First-principles data

crystal, system, functional, remark, number of free electrons per dopant
Zn2SnO4 (P4122) containing 7.7×10²⁰ cm⁻³ substitutional In on Zn sites (3.12% site fraction), "ordered array of neutral impurities, 6 nearest-neighbor O, pure host's r2SCAN lattice, local symmetry 2, spin-orbit coupling neglected", DFT (r2SCAN), "not checked against measurements; another form is close in energy, and other methods may prefer it", 1